Simulation summary

According to PBE, a rhombohedral Li2MgSnGe2(11-20) slab (R3m) (6.8 Å thick film) has a surface energy σ of 0.57 J m-2.

According to PET-OMAD-S (machine-learned potential), an orthorhombic ordered Hf0.2Zr0.8N(010) slab (Immm) (9.1 Å thick film) has a surface energy σ of 1.42 J m-2.

At the PET-MAD-S 1.6 (machine-learned potential) level, the (10-10) surface of Cu2Al3 (P-3m1) (14.4 Å film) shows a surface energy σ of 1.66 J m-2.

At the PBEsol level, a face-centered cubic elemental magnesium(001) slab (15.8 Å thick film) (remark: doubtful: it includes the strain energy of another functional's geometry) shows a surface energy σ of 0.79 J m-2. As measured, Mg (P63/mmc) has a mean surface energy of 0.79 J/m².

At the MACE-MPA-0 (machine-learned potential) level, an orthorhombic HfSnS4(110) slab (Imma) (5.2 Å thick film) shows a surface energy σ of 0.37 J m-2.

At the MACE-MPA-0+D3(BJ) (machine-learned potential) level, a tetragonal bismuth oxyselenide(101) slab (I4/mmm) (7.5 Å thick film) shows a surface energy σ of 0.69 J m-2.

At the PET-OMat-S (machine-learned potential) level, a monoclinic PtNi6(100) slab (C2/m) (9.9 Å thick film) shows a surface energy σ of 2.39 J m-2.

According to PET-OMAD-S (machine-learned potential), a β-dimagnesium silicide(110) slab (4.5 Å thick film) has a surface energy σ of 0.81 J m-2.

At the PBEsol level, a gamma-nickel(110) slab (13.5 Å thick film) shows a surface energy σ of 2.73 J m-2. Measurements on Ni (Fm-3m) find a mean surface energy of 1.73 J/m².

According to LAK, a cubic caesium hexachlorogermanate(111) slab (Fm-3m) (5.7 Å thick film) (remark: doubtful: it includes the strain energy of another functional's geometry) has a surface energy σ of 0.11 J m-2.

At the PBE level, a tetragonal niobium(III) nitride(110) slab (I41md) (4.1 Å thick film) shows a surface energy σ of 2.59 J m-2.

According to PBE, a hexagonal rhodium monogermanide(11-20) slab (P63mc) (3.7 Å thick film) has a surface energy σ of 0.31 J m-2.

At the PBEsol level, a delta1-molybdenum mononitride(11-20) slab (8.6 Å thick film) (remark: doubtful: it includes the strain energy of another functional's geometry) shows a surface energy σ of 2.21 J m-2.

According to PET-MAD-S 1.6+D3(BJ) (machine-learned potential), a trigonal ordered Mg0.5Zn0.5O(11-20) slab (P3m1) (6.6 Å thick film) has a surface energy σ of 1.54 J m-2.

At the PBE level, an orthorhombic Fe2CoNiB2(110) slab (Fmm2) (3.6 Å thick film) shows a surface energy σ of 2.33 J m-2.

At the LDA level, an orthorhombic CdPdO2(110) slab (Pmna) (7.0 Å thick film) (remark: doubtful: it includes the strain energy of another functional's geometry) shows a surface energy σ of 1.20 J m-2.

At the MACE-MPA-0 (machine-learned potential) level, a CsGaS2-mC16(001) slab (C2/c) (11.0 Å thick film) shows a surface energy σ of 0.37 J m-2.

At the SevenNet-l3i5+D3(BJ) (machine-learned potential) level, a rhombohedral LuScNi2Sb2(11-20) slab (R3m) (4.3 Å thick film) shows a surface energy σ of 1.61 J m-2.

At the PBE level, the (110) surface of half-Heusler TiNiSn (F-43m) (4.1 Å film) (remark: doubtful: it includes the strain energy of another functional's geometry) shows a surface energy σ of 1.58 J m-2.

At the PBEsol level, a rhombohedral ordered AlP0.5As0.5(11-20) slab (R3m) (11.8 Å thick film) shows a surface energy σ of 0.88 J m-2.

According to MACE-MPA-0 (machine-learned potential), a ζ′-Ag2Ga(10-10) slab (6.8 Å thick film) has a surface energy σ of 0.73 J m-2.

At the PBE+D3(BJ) level, the (010) surface of MgGeAs2 (Pna21) (12.6 Å film) (remark: doubtful: it includes the strain energy of another functional's geometry) shows a surface energy σ of 0.70 J m-2.

At the SevenNet-0 (machine-learned potential) level, the (100) surface of Ti2GeSi3 (C2) (4.2 Å film) shows a surface energy σ of 1.12 J m-2.

At the PBEsol level, an orthorhombic HfZrTiN3(010) slab (Imm2) (9.0 Å thick film) (remark: doubtful: it includes the strain energy of another functional's geometry) shows a surface energy σ of 1.64 J m-2.